PBEsol predicts that MgY₃N [R3̄c, no. 167] (remark: without LO-TO splitting) has a top zone-centre optical mode of 371 cm^-1.

HSE06 predicts that Fe10CoNi [P-1] has a DOS within ~0.4 eV of E_F of 0.372 states/eV per atom, a spin polarization around the Fermi energy of -41.78 %, a largest atomic spin magnetic moment of 3.121 μB and a ΔH_mix relative to Fe₅Co (C2/m) and Fe₅Ni (C2/m) of -3.981 meV atom⁻¹.

HSE06 predicts that neutral tellurium on the selenium site in Cd₄SSeTe₂ [P4̄m2, no. 115] (32-atom simulation cell, with respect to the elemental phases) (remark: doubtful: it includes the strain energy of another functional's geometry) has an E_f of 0.36 eV.

r2SCAN gives CoRhAs₂P₂ [Pc, no. 7] a V/N of 15.2 A^3/atom.